Relaxed structures from a DFT study of Mn on Ge's site at the 30° Shockley partial in Ge (Fd-3m)

They can include metastable forms and reference structures, such as a clean host or a free molecule. Learned potentials proposed many of the starting structures, and made any amorphous part.

The defect in the dipole's cell (Ge575Mn, charge -1, net moment 4 μB), relaxed in r2SCAN:
576
Lattice="21.4749 -19.7064 0.976 20.3655 19.7064 -0.8394 0 0 16.0607" pbc="T T T"
Ge 12.514 9.421 -0.325
Ge 28.771 10.248 -0.291
Ge 17.224 6.143 -0.158
Ge 26.491 6.962 -0.196
Ge 26.469 9.411 -0.203
Ge 14.854 10.234 -0.209
Ge 14.88 12.704 -0.186
Ge 17.278 3.685 -0.089
Ge 24.242 3.683 -0.08
Ge 24.186 6.137 -0.137
Ge 19.546 6.957 -0.132
Ge 19.525 9.416 -0.147
Ge 21.845 10.234 -0.147
Ge 21.853 12.693 -0.117
Ge 17.22 13.517 -0.123
Ge 24.168 13.514 -0.146
Ge 24.206 15.971 -0.079
Ge 21.94 2.859 -0.048
Ge 17.281 15.979 -0.048
Ge 19.621 16.808 -0.025
Ge 19.747 -0.418 0.092
Ge 15.198 0.402 0.077
Ge 22.045 0.403 0.069
Ge 19.89 -2.873 0.198
Ge 12.934 -0.432 0.155
Ge 12.97 -2.903 0.287
Ge 26.886 -2.864 0.284
Ge 29.331 -6.952 0.446
Ge 10.747 -6.306 0.455
Ge 10.742 -3.899 0.457
Ge 31.695 -3.677 0.543
Ge 8.41 -7.027 0.578
Ge 31.68 -6.145 0.58
Ge 6.143 -2.895 0.699
Ge 34.045 -2.857 0.893
Ge 6.204 -0.409 0.875
Ge 3.948 0.429 0.971
Ge 41.288 -0.425 1.1
Ge 39 0.413 1.153
Ge 4.231 2.888 1.2
Ge 34.234 -0.396 1.318
Ge 6.601 3.688 1.282
Ge 6.647 6.155 1.372
Ge 34.548 3.756 1.473
Ge 34.575 6.195 1.523
Ge 8.996 6.939 1.588
Ge 29.954 6.99 1.648
Ge 32.242 2.979 1.683
Ge 29.942 9.433 1.681
Ge 11.354 10.248 1.667
Ge 9.6 -0.655 1.792
Ge 11.434 2.809 1.758
Ge 13.754 3.669 1.837
Ge 27.706 3.685 1.835
Ge 13.711 6.135 1.755
Ge 27.66 6.142 1.795
Ge 16.04 6.957 1.834
Ge 16.029 9.421 1.813
Ge 25.312 10.228 1.814
Ge 25.313 12.678 1.841
Ge 18.456 2.86 1.944
Ge 25.408 2.865 1.933
Ge 20.768 3.679 1.947
Ge 20.711 6.136 1.886
Ge 23.024 6.955 1.871
Ge 23.001 9.409 1.857
Ge 18.358 10.236 1.857
Ge 18.375 12.698 1.887
Ge 20.702 13.518 1.901
Ge 30.038 -0.404 2.003
Ge 20.755 15.977 1.974
Ge 23.076 16.809 1.953
Ge 16.285 -0.423 2.138
Ge 23.218 -0.42 2.088
Ge 11.748 0.382 2.136
Ge 18.584 0.405 2.097
Ge 25.501 0.41 2.063
Ge 18.757 -16.82 2.178
Ge 21.08 -15.988 2.163
Ge 21.134 -13.529 2.242
Ge 21.068 -3.693 2.218
Ge 16.422 -2.879 2.229
Ge 23.379 -2.874 2.225
Ge 16.517 -12.695 2.295
Ge 23.461 -12.709 2.263
Ge 16.521 -10.245 2.326
Ge 23.479 -10.247 2.298
Ge 18.832 -9.424 2.29
Ge 18.811 -6.969 2.281
Ge 25.799 -6.968 2.333
Ge 14.171 -6.171 2.344
Ge 21.124 -6.149 2.273
Ge 14.129 -3.716 2.292
Ge 28.085 -3.679 2.338
Ge 32.202 0.623 2.332
Ge 11.893 -9.47 2.446
Ge 25.809 -9.432 2.351
Ge 28.128 -6.145 2.422
Ge 9.583 -3.012 2.431
Ge 30.409 -2.823 2.429
Ge 30.493 -10.282 2.524
Ge 11.881 -7.03 2.474
Ge 32.855 -6.982 2.611
Ge 7.255 -6.218 2.605
Ge 7.278 -3.78 2.652
Ge 35.197 -6.173 2.793
Ge 7.579 0.375 2.799
Ge 35.248 -3.704 2.876
Ge 37.613 -2.9 2.948
Ge 2.832 -0.424 2.97
Ge 0.548 0.417 3.026
Ge 37.883 -0.438 3.156
Ge 35.621 0.394 3.237
Ge 7.8 2.824 3.272
Ge 35.69 2.879 3.426
Ge 10.175 6.08 3.633
Ge 33.423 7.004 3.551
Ge 10.171 3.583 3.691
Ge 31.09 3.873 3.661
Ge 31.085 6.281 3.673
Ge 12.513 6.93 3.74
Ge 12.519 9.411 3.701
Ge 28.787 10.232 3.719
Ge 28.858 2.879 3.847
Ge 26.501 6.965 3.811
Ge 26.475 9.417 3.808
Ge 14.855 10.236 3.811
Ge 14.878 12.708 3.838
Ge 14.948 2.852 3.89
Ge 17.27 3.677 3.929
Ge 24.246 3.686 3.935
Ge 17.217 6.137 3.859
Ge 24.194 6.141 3.877
Ge 19.539 6.955 3.884
Ge 19.524 9.415 3.867
Ge 21.844 10.235 3.868
Ge 21.86 12.695 3.896
Ge 17.217 13.516 3.901
Ge 24.177 13.518 3.864
Ge 24.226 15.976 3.93
Ge 28.899 0.406 4.006
Ge 21.944 2.861 3.966
Ge 17.273 15.978 3.98
Ge 19.61 16.807 3.998
Ge 19.779 -0.416 4.104
Ge 26.629 -0.414 4.101
Ge 15.074 0.399 4.127
Ge 22.07 0.406 4.087
Ge 22.217 -16.817 4.163
Ge 17.627 -15.985 4.211
Ge 24.557 -15.986 4.191
Ge 17.594 -3.699 4.237
Ge 19.895 -2.872 4.213
Ge 12.766 -0.458 4.234
Ge 17.666 -13.527 4.282
Ge 24.618 -13.525 4.274
Ge 19.982 -12.704 4.259
Ge 26.958 -12.713 4.345
Ge 19.991 -10.245 4.294
Ge 15.364 -9.427 4.344
Ge 22.311 -9.427 4.302
Ge 15.344 -6.977 4.34
Ge 22.293 -6.968 4.291
Ge 17.649 -6.153 4.289
Ge 24.615 -6.153 4.324
Ge 24.56 -3.694 4.26
Ge 12.972 -2.906 4.309
Ge 26.875 -2.863 4.305
Ge 13.065 -10.271 4.422
Ge 26.986 -10.243 4.373
Ge 29.326 -9.43 4.501
Ge 29.335 -6.946 4.456
Ge 10.7 -6.177 4.479
Ge 10.684 -3.714 4.489
Ge 31.682 -3.6 4.503
Ge 8.406 -7.026 4.592
Ge 31.676 -6.096 4.56
Ge 6.186 -2.925 4.705
Ge 6.402 -0.458 4.821
Ge 34.077 -2.86 4.878
Ge 4.102 0.409 4.934
Ge 32.299 0.629 4.905
Ge 34.445 -0.422 5.227
Ge 41.232 -0.425 5.157
Ge 38.948 0.414 5.221
Ge 4.254 2.879 5.203
Ge 6.615 3.681 5.277
Ge 6.657 6.152 5.377
Ge 34.58 3.772 5.456
Ge 34.587 6.209 5.533
Ge 32.284 2.986 5.571
Ge 9.002 6.942 5.598
Ge 29.946 7.019 5.717
Ge 29.939 9.454 5.724
Ge 11.347 10.275 5.672
Ge 11.403 2.791 5.788
Ge 13.702 6.119 5.779
Ge 27.655 6.158 5.815
Ge 16.029 9.413 5.828
Ge 25.309 10.232 5.824
Ge 30.26 -0.363 5.934
Ge 13.737 3.648 5.861
Ge 27.701 3.703 5.852
Ge 20.712 6.138 5.898
Ge 16.034 6.948 5.851
Ge 23.024 6.957 5.882
Ge 22.999 9.41 5.87
Ge 18.359 10.23 5.873
Ge 18.382 12.692 5.9
Ge 25.306 12.678 5.859
Ge 20.708 13.516 5.913
Ge 18.46 2.862 5.957
Ge 25.408 2.868 5.951
Ge 20.769 3.682 5.96
Ge 20.765 15.976 5.982
Ge 23.09 16.809 5.96
Ge 16.32 -0.423 6.109
Ge 23.219 -0.417 6.122
Ge 18.608 0.407 6.088
Ge 25.507 0.412 6.103
Ge 18.752 -16.818 6.202
Ge 21.077 -15.984 6.186
Ge 21.067 -3.69 6.236
Ge 16.428 -2.879 6.237
Ge 23.378 -2.871 6.247
Ge 21.133 -13.524 6.261
Ge 16.528 -12.686 6.305
Ge 23.459 -12.7 6.281
Ge 16.526 -10.237 6.341
Ge 23.482 -10.238 6.315
Ge 18.837 -9.419 6.308
Ge 18.812 -6.965 6.301
Ge 25.809 -6.954 6.349
Ge 21.125 -6.147 6.293
Ge 14.136 -3.717 6.314
Ge 11.574 0.355 6.259
Ge 11.895 -9.467 6.434
Ge 25.814 -9.421 6.368
Ge 11.886 -7.03 6.438
Ge 14.178 -6.17 6.353
Ge 28.142 -6.127 6.433
Ge 28.105 -3.654 6.352
Ge 30.441 -2.796 6.431
Ge 30.494 -10.277 6.538
Ge 32.836 -6.942 6.615
Ge 7.248 -6.226 6.626
Ge 9.55 -3.001 6.581
Ge 7.255 -3.789 6.7
Ge 35.186 -6.16 6.813
Ge 35.227 -3.691 6.905
Ge 2.904 -0.423 6.926
Ge 7.392 0.413 6.925
Ge 37.589 -2.889 6.97
Ge 0.621 0.419 6.993
Ge 37.761 -0.418 7.214
Ge 9.528 -0.649 7.258
Ge 35.466 0.448 7.313
Ge 7.764 2.847 7.306
Ge 35.657 2.916 7.451
Ge 33.43 7.011 7.566
Ge 10.153 3.592 7.713
Ge 31.148 3.715 7.654
Ge 10.166 6.087 7.652
Ge 31.132 6.172 7.674
Ge 12.513 9.426 7.707
Ge 28.771 10.252 7.741
Ge 12.505 6.94 7.752
Ge 26.485 6.98 7.821
Ge 26.466 9.424 7.819
Ge 14.855 10.235 7.821
Ge 14.882 12.705 7.845
Ge 14.964 2.85 7.904
Ge 28.863 2.898 7.855
Ge 17.278 3.685 7.943
Ge 24.24 3.687 7.95
Ge 17.224 6.143 7.874
Ge 24.185 6.141 7.892
Ge 19.546 6.958 7.9
Ge 19.526 9.416 7.885
Ge 21.846 10.235 7.885
Ge 21.853 12.694 7.915
Ge 17.222 13.516 7.907
Ge 24.169 13.514 7.885
Ge 29.072 0.45 7.954
Ge 21.939 2.861 7.981
Ge 17.284 15.978 7.983
Ge 24.207 15.971 7.952
Ge 19.624 16.808 8.004
Ge 19.75 -0.416 8.129
Ge 26.765 -0.399 8.078
Ge 15.196 0.402 8.111
Ge 22.051 0.405 8.111
Ge 22.235 -16.815 8.171
Ge 17.615 -15.983 8.231
Ge 24.573 -15.986 8.196
Ge 19.895 -2.87 8.234
Ge 12.932 -0.432 8.188
Ge 17.662 -13.523 8.301
Ge 24.626 -13.524 8.282
Ge 19.98 -12.702 8.277
Ge 19.996 -10.242 8.31
Ge 22.316 -9.42 8.319
Ge 22.304 -6.96 8.307
Ge 17.642 -6.149 8.308
Ge 24.627 -6.141 8.34
Ge 17.591 -3.693 8.256
Ge 24.577 -3.68 8.275
Ge 12.97 -2.903 8.318
Ge 26.899 -2.852 8.324
Ge 26.967 -12.717 8.355
Ge 13.051 -10.248 8.438
Ge 26.99 -10.243 8.387
Ge 15.361 -9.429 8.36
Ge 15.336 -6.978 8.358
Ge 29.327 -9.423 8.515
Ge 29.332 -6.937 8.476
Ge 10.748 -6.304 8.486
Ge 10.741 -3.898 8.488
Ge 31.664 -3.573 8.542
Ge 8.411 -7.024 8.609
Ge 31.667 -6.075 8.583
Ge 6.143 -2.896 8.73
Ge 34.049 -2.835 8.908
Ge 6.202 -0.409 8.906
Ge 3.947 0.43 9.002
Ge 41.308 -0.425 9.126
Ge 39.028 0.417 9.177
Ge 4.232 2.889 9.231
Ge 34.299 -0.384 9.321
Ge 6.601 3.691 9.313
Ge 6.648 6.159 9.403
Ge 34.565 3.773 9.503
Ge 34.587 6.21 9.553
Ge 8.997 6.946 9.618
Ge 32.256 3.026 9.702
Ge 29.958 7.009 9.69
Ge 29.944 9.447 9.716
Ge 11.347 10.279 9.686
Ge 9.598 -0.655 9.824
Ge 11.434 2.81 9.788
Ge 27.692 3.744 9.849
Ge 13.711 6.136 9.785
Ge 27.655 6.184 9.811
Ge 16.029 9.423 9.844
Ge 25.314 10.227 9.845
Ge 13.754 3.67 9.868
Ge 20.712 6.136 9.917
Ge 16.04 6.959 9.865
Ge 23.025 6.956 9.902
Ge 23.002 9.41 9.888
Ge 18.358 10.237 9.888
Ge 18.374 12.699 9.919
Ge 25.313 12.677 9.872
Ge 20.701 13.519 9.932
Ge 18.458 2.861 9.975
Ge 25.417 2.872 9.955
Ge 20.77 3.68 9.978
Ge 20.754 15.978 10.006
Ge 23.076 16.808 9.985
Ge 23.273 -0.408 10.11
Ge 30.09 -0.341 10.063
Ge 18.585 0.407 10.13
Ge 25.581 0.417 10.085
Ge 18.765 -16.816 10.209
Ge 21.086 -15.984 10.194
Ge 16.286 -0.422 10.17
Ge 11.746 0.382 10.167
Ge 21.139 -13.524 10.273
Ge 16.527 -12.684 10.325
Ge 23.465 -12.703 10.294
Ge 23.485 -10.24 10.33
Ge 18.84 -9.415 10.321
Ge 18.82 -6.961 10.312
Ge 21.134 -6.14 10.306
Ge 14.13 -3.713 10.323
Ge 21.084 -3.683 10.252
Ge 16.423 -2.878 10.26
Ge 23.4 -2.862 10.266
Ge 32.279 0.663 10.263
Ge 16.529 -10.234 10.357
Ge 25.814 -9.421 10.383
Ge 25.81 -6.954 10.367
Ge 14.174 -6.167 10.375
Ge 28.105 -3.654 10.381
Ge 11.896 -9.462 10.478
Ge 11.883 -7.024 10.506
Ge 28.138 -6.125 10.456
Ge 9.582 -3.012 10.462
Ge 30.419 -2.774 10.485
Ge 30.493 -10.271 10.554
Ge 32.841 -6.937 10.628
Ge 7.256 -6.219 10.638
Ge 7.278 -3.78 10.683
Ge 35.194 -6.162 10.816
Ge 7.577 0.375 10.831
Ge 35.24 -3.697 10.904
Ge 37.611 -2.897 10.973
Ge 2.831 -0.425 11.004
Ge 0.546 0.417 11.062
Ge 37.917 -0.44 11.174
Ge 35.666 0.395 11.253
Ge 7.8 2.824 11.302
Ge 35.693 2.877 11.456
Ge 33.431 7.012 11.583
Ge 10.171 3.585 11.72
Ge 31.101 3.879 11.7
Ge 10.175 6.082 11.661
Ge 31.1 6.283 11.707
Ge 12.515 9.423 11.72
Ge 28.842 2.962 11.84
Ge 12.511 6.939 11.764
Ge 26.504 6.966 11.848
Ge 26.477 9.416 11.842
Ge 14.852 10.242 11.839
Ge 28.788 10.232 11.756
Ge 14.949 2.852 11.92
Ge 17.217 6.138 11.889
Ge 24.197 6.139 11.906
Ge 19.54 6.955 11.915
Ge 19.524 9.415 11.898
Ge 21.845 10.235 11.899
Ge 14.871 12.715 11.866
Ge 21.859 12.694 11.927
Ge 17.213 13.519 11.93
Ge 24.178 13.515 11.897
Ge 21.951 2.862 11.994
Ge 17.271 3.678 11.96
Ge 24.254 3.684 11.965
Ge 17.267 15.98 12.01
Ge 24.226 15.974 11.962
Ge 19.605 16.808 12.028
Ge 19.795 -0.414 12.126
Ge 26.74 -0.363 12.139
Ge 22.093 0.407 12.105
Ge 29.008 0.549 12.085
Ge 22.218 -16.816 12.195
Ge 17.628 -15.982 12.241
Ge 24.558 -15.985 12.223
Ge 19.901 -2.869 12.243
Ge 15.073 0.4 12.157
Ge 17.67 -13.525 12.313
Ge 24.62 -13.522 12.305
Ge 19.986 -12.699 12.29
Ge 19.998 -10.239 12.325
Ge 22.319 -9.417 12.334
Ge 22.307 -6.955 12.323
Ge 17.653 -6.15 12.32
Ge 17.598 -3.696 12.267
Ge 24.601 -3.668 12.3
Ge 12.972 -2.906 12.34
Ge 12.766 -0.458 12.265
Ge 26.96 -12.709 12.376
Ge 26.989 -10.237 12.404
Ge 15.368 -9.423 12.375
Ge 15.348 -6.973 12.37
Ge 24.631 -6.133 12.359
Ge 26.927 -2.823 12.362
Ge 13.07 -10.265 12.454
Ge 29.328 -9.419 12.533
Ge 29.342 -6.932 12.492
Ge 10.7 -6.177 12.511
Ge 10.684 -3.714 12.52
Ge 8.407 -7.026 12.627
Ge 31.676 -6.063 12.594
Ge 31.668 -3.557 12.598
Ge 6.186 -2.926 12.736
Ge 32.283 0.528 12.765
Ge 34.082 -2.847 12.905
Ge 6.4 -0.458 12.852
Ge 4.098 0.409 12.967
Ge 34.456 -0.408 13.216
Ge 41.224 -0.425 13.195
Ge 4.254 2.878 13.234
Ge 38.936 0.412 13.261
Ge 6.615 3.681 13.308
Ge 6.657 6.151 13.406
Ge 34.551 3.743 13.483
Ge 32.27 2.881 13.577
Ge 34.578 6.186 13.563
Ge 9.002 6.941 13.627
Ge 11.348 10.272 13.698
Ge 11.403 2.792 13.817
Ge 13.701 6.123 13.804
Ge 29.952 7.005 13.753
Ge 29.942 9.443 13.759
Ge 13.737 3.651 13.888
Ge 27.708 3.7 13.895
Ge 20.715 6.136 13.928
Ge 27.657 6.152 13.855
Ge 16.033 6.95 13.88
Ge 23.027 6.954 13.913
Ge 16.026 9.416 13.856
Ge 23 9.408 13.901
Ge 18.358 10.231 13.902
Ge 25.311 10.224 13.86
Ge 18.379 12.693 13.93
Ge 25.307 12.673 13.893
Ge 20.706 13.516 13.943
Mn 30.326 -0.351 13.989
Ge 18.463 2.862 13.986
Ge 25.414 2.865 13.983
Ge 20.773 3.68 13.989
Ge 20.762 15.976 14.013
Ge 23.087 16.809 13.99
Ge 16.324 -0.423 14.134
Ge 23.233 -0.414 14.143
Ge 18.613 0.407 14.11
Ge 25.525 0.408 14.123
Ge 18.748 -16.819 14.233
Ge 21.074 -15.984 14.217
Ge 21.133 -13.524 14.292
Ge 16.519 -12.698 14.335
Ge 23.46 -12.698 14.312
Ge 23.486 -10.234 14.345
Ge 18.834 -9.423 14.338
Ge 18.812 -6.968 14.331
Ge 21.125 -6.147 14.322
Ge 14.136 -3.717 14.344
Ge 21.072 -3.69 14.265
Ge 16.427 -2.879 14.266
Ge 23.383 -2.869 14.275
Ge 11.574 0.356 14.289
Ge 16.522 -10.245 14.371
Ge 25.818 -9.414 14.399
Ge 25.822 -6.944 14.382
Ge 14.178 -6.171 14.383
Ge 28.185 -3.619 14.406
Ge 11.895 -9.47 14.466
Ge 11.886 -7.033 14.469
Ge 28.154 -6.102 14.469
Ge 30.495 -10.278 14.566
Ge 32.836 -6.948 14.64
Ge 9.549 -3.001 14.611
Ge 30.537 -2.742 14.613
Ge 7.248 -6.226 14.658
Ge 7.255 -3.789 14.731
Ge 35.181 -6.157 14.846
Ge 35.222 -3.687 14.932
Ge 37.582 -2.889 15.003
Ge 2.898 -0.423 14.96
Ge 0.612 0.417 15.03
Ge 7.393 0.413 14.955
Ge 9.529 -0.649 15.287
Ge 37.724 -0.417 15.251
Ge 35.413 0.44 15.348
Ge 7.764 2.847 15.336
Ge 35.641 2.905 15.48
Ge 33.418 6.989 15.593
Ge 10.153 3.591 15.742
Ge 31.133 3.639 15.671
Ge 10.166 6.085 15.681
Ge 31.128 6.116 15.702
Ge 12.506 6.938 15.781
Ge 28.984 0.336 15.944
Ge 28.846 2.811 15.89
Ge 14.964 2.852 15.932
Ge 22.232 -16.817 16.202
Ge 24.57 -15.988 16.226
Ge 26.69 -0.411 16.156
Ge 17.602 -15.99 16.261
Ge 17.655 -13.531 16.331
Ge 24.624 -13.527 16.312
Ge 19.974 -12.708 16.307
Ge 19.991 -10.249 16.34
Ge 22.311 -9.427 16.349
Ge 22.297 -6.969 16.336
Ge 17.638 -6.154 16.336
Ge 17.587 -3.697 16.284
Ge 24.57 -3.694 16.302
Ge 26.964 -12.722 16.384
Ge 26.987 -10.25 16.417
Ge 15.355 -9.439 16.39
Ge 15.332 -6.986 16.387
Ge 24.618 -6.151 16.368
Ge 13.044 -10.265 16.468
Ge 29.323 -9.435 16.545
